Hartree-Fock predicts that RhC6N6H3 (P-31m) (+2.4% biaxial strain in the (0001) plane, other dimensions held) has a theoretical band gap of 15.62 eV.
MACE-MPA-0 (machine-learned potential) gives BaSr2ZnTe4 (No. 10) an atomic volume of 37.0 Å3/atom.
HSE06+D3(BJ) gives InSbSe4 (P2/c) (remark: doubtful: it includes the strain energy of another functional's geometry) an energy relative to the P2/m ordering of -39.88 meV per atom.
r2SCAN0 gives Ag2ZnGeS2Se2 (No. 42) a theoretical band gap of 2.04 eV.
hybrid DFT (HSE06) predicts that Ca5Ga4Pb (No. 123) has an atomic volume of 25.9 Å3/atom.
GFN1-xTB (tight binding) gives Sn3Ge2Si (P3m1) an atomic volume of 28.3 Å3/atom.
DFT (r2SCAN) gives Al7As3Sb4 (R3m) a hole effective mass m_h* harmonically averaged over directions of 0.285 m0.
hybrid DFT (HSE06) gives Cs2Rb2TeSe (No. 11) (remark: doubtful: it includes the strain energy of another functional's geometry) an energy relative to the Imma ordering of 1.146 meV per atom.
MS1 gives Hf4BP3 (No. 221) (under an applied pressure of 3 GPa) an atomic volume of 16.5 Å3/atom.
HSE06+D3 gives TePCl (No. 156) a mass density of 4.364 g/cc, a mean nearest-neighbour (NN) spacing of 2.647 Å, a lattice parameter a of 3.743 Å, a lattice parameter c of 6.086 Å and an average of the 6 shortest interatomic distances from the P site of 2.652 Å.
hybrid DFT (HSE06) gives BeZnSe2 (No. 26) a theoretical min. direct gap of 3.443 eV and a hole effective mass m_h* harmonically averaged over directions of 0.431 m0.
SCAN0 gives AgAlGeS4 (No. 82) a theoretical band gap of 4.13 eV.
MACE-MPA-0 (machine-learned potential) predicts that La3Co2NiSn3 (No. 189) has an elastic stiffness constant C44 of 45.39 GPa, a Poisson's ratio ν_H in the Hill approximation of 0.296, a longitudinal sound velocity v_l (polycrystalline) of 3.852 km s⁻¹, a S-wave velocity of the polycrystalline material of 2.074 km s⁻¹ and an elastic Debye temperature θ_D of 246.9 K.
MS-PBEl gives ScRuZn5 (P4/mmm) (+2.4% biaxial strain in the (001) plane, other dimensions held) a density of states N(E) averaged over approximately E_F ± 0.2 eV of 0.610 states/eV per atom.
SCAN predicts that tetragonal BFO (+1.5% strain applied along the [100] axis) has a largest single-site spin moment (m_max) of 3.946 μ_B. Experimentally, unstrained BiFeO3 (R3c) has an ordered moment of 3.8 μB (for Fe, approximate).
DFT (r2SCAN) gives LaVNO (No. 123) an atomic volume of 14.8 Å3/atom.
DFT (r2SCAN) gives Ti8AsP3Sb4 (I4/mmm) a mass density of 5.655 g/cc, a mean nearest-neighbour (NN) spacing of 2.575 Å, a lattice parameter a of 7.536 Å, a lattice parameter c of 10.73 Å and an average of the 6 shortest interatomic distances from the Ti site of 2.676 Å.
r2SCAN+D3(BJ) predicts that β1-Cu3Al (No. 225) (-0.75% (110) biaxial strain) has a density of states N(E) averaged over approximately E_F ± 0.2 eV of 0.252 states/eV per atom and a mean Fermi velocity ⟨v_F⟩ of 12.31 10⁵ m/s.
DFT-PBEsol predicts that Ir3Co4Pt (No. 99) has a heat of formation of 0.08 eV/atom.
DFT (r2SCAN) gives Zr2InN (No. 194) (-1% strain applied along the [0001] axis) a density of states N(E) averaged over approximately E_F ± 0.2 eV of 0.406 states/eV per atom, a strain energy of 0.877 meV per atom and a σ (uniaxial, tension positive) of -1.770 GPa.
MACE-MPA-0 (machine-learned potential) gives Ru3Ni2Co2 (No. 166) an elastic stiffness constant C44 of 113.4 GPa, a Poisson's ratio ν_H in the Hill approximation of 0.270, a longitudinal sound velocity v_l (polycrystalline) of 6.261 km s⁻¹, a S-wave velocity of the polycrystalline material of 3.517 km s⁻¹ and an elastic Debye temperature θ_D of 502.7 K.
DFT-PBEsol gives CsIrF6 (No. 166) (uniaxial ε_[0001] = +1.5%, ε_⊥ = 0) a spin polarization P close to the Fermi level of -100 %, a largest single-site spin moment (m_max) of 1.235 μ_B, a strain energy of -0.158 meV per atom and a σ (uniaxial, tension positive) of 0.395 GPa.
DFT-PBEsol gives Mn2Ge (No. 194) (+1.5% (0001) biaxial strain) a lattice parameter a of 4.173 Å, a lattice parameter c of 4.962 Å, a mass density of 8.100 g/cc, a mean nearest-neighbour (NN) spacing of 2.433 Å, a shortest Mn nearest-neighbour distance of 2.409 Å and a longest Mn–neighbour distance in the first coordination sphere of 2.710 Å.
hybrid DFT (HSE06) predicts that MnFe2Si3 (Cmmm) (remark: doubtful) has a heat of formation of 0.03 eV/atom.
MACE-MPA-0 (machine-learned potential) predicts that CuPt4Ni3 (No. 139) has a lowest optical-branch frequency at the BZ center (negative for an imaginary mode) of 77.28 cm⁻¹.
r2SCAN+SOC predicts that Sr2PtZn (No. 160) (remark: doubtful: it includes the strain energy of another functional's geometry) has a heat of formation of -0.63 eV/atom.
GAM gives TaW2S6 (No. 8) (-0.8% strain applied along the [010] axis) a density of states N(E) averaged over approximately E_F ± 0.2 eV of 0.310 states/eV per atom.
hybrid DFT (HSE06) predicts that ZnAuAg3 (No. 8) (remark: doubtful: it includes the strain energy of another functional's geometry) has a heat of formation of -0.06 eV/atom.
hybrid DFT (HSE06) predicts that SrSbVO5 (No. 2) ((100) in-plane biaxial strain of -3%, no out-of-plane cell relaxation) has a theoretical band gap of 3.24 eV.
PBEsol+D3(BJ) predicts that stannic oxide (No. 225) (fixed PbO2 cell) has a density of states N(E) averaged over approximately E_F ± 0.2 eV of 0.294 states/eV per atom and a mean Fermi velocity ⟨v_F⟩ of 1.620 10⁵ m/s.
mBEEF gives Sb3S4 (R-3m) (remark: doubtful: it includes the strain energy of another functional's geometry) a heat of formation of -0.06 eV/atom.
EAM (force field) predicts that Pd5Ni7 (Cmmm) has a lowest optical-branch frequency at the BZ center (negative for an imaginary mode) of 65.17 cm⁻¹.